First-principles data

When the O self-interstitial adjacent to the O self-interstitial in α-Al2O3 (charge +2, spin 1, about C1 symmetry, nucleus: O with 4 Al at 1.84 to 2.03 Å, 5.64 Å from the atom with the most spin) is calculated with r2SCAN on HSE06 geometries (remark: in a test radical the isotropic part was over 25% off the all-electron value), the isotropic ¹⁷O hyperfine constant A_iso is -11.6 MHz and the ¹⁷O dipolar hyperfine coupling T (A∥ = a_iso + 2T) is -7.39 MHz.